sinoite (disilicon dinitride oxide), Cu-for-Si substitution (CuSi), charge -2, spin 1/2, about C1 symmetry, nucleus: N with 2 Si at 1.64 Å and 1 Cu at 2.02 Å, 2.02 Å from the atom with the most spin; hybrid DFT (HSE06); ¹⁴N principal hyperfine coupling constant (smallest in magnitude) 4.22 MHz; intermediate-magnitude principal value of the ¹⁴N hyperfine tensor 4.42 MHz; principal ¹⁴N hyperfine coupling constant of largest magnitude 8.95 MHz; core-polarization contribution to the ¹⁴N isotropic hyperfine coupling constant -1.04 MHz
PtAl in P213, free-standing 0.48 nm diameter [100] nanowire, 6 atoms per repeat, as Al3Pt3; DFT (r2SCAN) (remark: not checked against measurements; partly reconstructed from the ideal cut); excess energy with respect to bulk at 0 K 1.424 eV per atom; excess energy normalized by the nominal surface area at 0 K 1.87 J m-2
Nb(110) with 4.9 Cl per nm² on its terrace, etch step *NbOCl2 + *Cl → NbOCl3(g) (the Nb is an adatom, and takes Cl from the terrace), 1.23 nm² cell; r2SCAN+rVV10 (remark: not checked against measurements); reaction energy of the product desorption step 5.19 eV
α-PbO2-type TiO2 supercell (8 formula units) containing 4 F on the O sublattice and 1 titanium vacancy, most stable arrangement identified, P1 cell fully relaxed at 0 GPa; r2SCAN+rVV10 (remark: not checked against measurements; the α-PbO2-type cell's phonons weren't tested); average Ti bond length 1.918 angstrom; effective coordination number (ECoN) of Ti 5.3
CH3-terminated amorphous SiO2 (4.1 Si-CH3 nm⁻²), surface Si atom (bonded to 4 O; 2.2 Å below the adsorbate-free surface's top heavy atom) beside reacted hexafluorobutadiene (split into C5H3F5 (with CH3 from the slab, with no bond to the surface) and F (on Si)), adsorbed at a surface density of 0.69 × 10¹⁴ per cm²; PBEsol ΔSCF on r2SCAN+rVV10 geometries (remark: its lab check passed, but had no case like this; one small patch, and a learned potential made the glass; other products may be lower); E_B(Si 2p3/2) (adsorbate-free surface E_vac = 0, calibrated to one experimental line) 107.95 eV; E_B(Si 2p3/2) − E_B(substrate Si 2p3/2) 0.12 eV
clean TiN(100), reaction [C6H6N]* + Ru(EtCp)2 → EtCp* + [C6H6N]Ru(EtCp)* (Ru(EtCp)2 = bis(ethylcyclopentadienyl)ruthenium) at a full inhibitor layer of aniline (bound by aniline → C6H6N* + ½ H2; 4.5 per nm²), less one molecule per cell,, surface cell area 1.78 nm², p = 10 Pa; transition-state theory on rev-vdW-DF2//r2SCAN+rVV10 (remark: not checked against measurements; a lower path may exist; from a constrained structure, not a true saddle; with estimated vibrations); log10 of the reactive sticking probability at 250 °C -47.5
MoSi2(001)-Si (C11b), flat clean surface, cleaved so that the top layer lies 1.29 Å above the next layer, (Mo), 1×1 cell; DFT (r2SCAN) (remark: not checked against measurements); electron interband reflection coefficient 0.00
CaPb3 in Pm-3m, no. 221, relaxed using the r2SCAN functional; r2SCAN + SOC + Boltzmann transport with a constant mean free path (remark: not checked against measurements; the lattice has imaginary phonons at 295 K in one or more functionals); transverse ordinary magnetoresistance Δρ/ρ_0 (three-axis mean, B × mean free path = 100 T·nm) 3.1 %; transverse ordinary magnetoresistance Δρ/ρ_0 (three-axis mean, B × mean free path = 1000 T·nm) 67 %; orbital Δρ_∥/ρ_0 averaged over three axes at Bℓ = 100 T·nm 0.60 %; orbital Δρ_∥/ρ_0 averaged over three axes at Bℓ = 1000 T·nm 7.7 %